GGA-PBEsol predicts that neutral $\mathrm{V_{In}}$ (next to 1 As, 2 P and 1 Sb) in In$_{8}$P$_{6}$AsSb (space group Amm2) (32-atom cell) (remark: doubtful) has a net spin moment of the cell of 0.162 μB and a largest spin moment on one atom of 0.014 μB. DFT-LDA gives a (11$\bar{2}$0) slab of Ga$_{2}$PSb (space group P3m1) (8.1 Å film) an electron affinity of 4.05 eV.